formula	space group	case	method	remark	result
2H-NbS$_{2}$	-	relaxed from the trigonal prismatic 2H phase	DFT (LDA)	-	density of states within about 0.2 eV of the Fermi level 0.886 states/eV per atom; energy relative to the P63/mmc structure 5.37 meV/atom
Ti2GaC MAX phase	P63/mmc	+2.4% uniaxial strain along [0001]	MS-PBEl	-	density of states within about 0.2 eV of the Fermi level 0.333 states/eV per atom; energy relative to the unstrained cell 5.660 meV/atom; uniaxial stress, positive in tension 5.003 GPa
rhombohedral CoCd$_{6}$	No. 148	-	DFT (PBEsol)	-	density of states within about 0.2 eV of the Fermi level 0.585 states/eV per atom; largest spin moment on one atom 0.834 μB
hexagonal AlIrLu	No. 189	keeping the UIrAl lattice	hybrid DFT (HSE06)	-	density of states within about 0.2 eV of the Fermi level 0.568 states/eV per atom
trigonal MoTiS$_{2}$Se$_{2}$	No. 156	+3% uniaxial strain parallel to [11-20]	r2SCAN+D3(BJ)	-	density of states within about 0.2 eV of the Fermi level 0.254 states/eV per atom; energy relative to the unstrained cell 8.077 meV/atom; uniaxial stress, positive in tension 4.216 GPa
Ti2MnIn	P4/mmm	at 4 GPa	DFT (r2SCAN)	-	density of states within about 0.2 eV of the Fermi level 0.390 states/eV per atom; mean Fermi velocity 2.618 10⁵ m/s
Ta4Ir3	P6/mmm	-	DFT (r2SCAN)	-	density of states within about 0.2 eV of the Fermi level 0.646 states/eV per atom
tetragonal AlNi$_{4}$Y$_{2}$Si$_{3}$	No. 115	biaxially strained by +1.6% in the (001) plane	DFT (PBEsol)	doubtful	density of states within about 0.2 eV of the Fermi level 0.527 states/eV per atom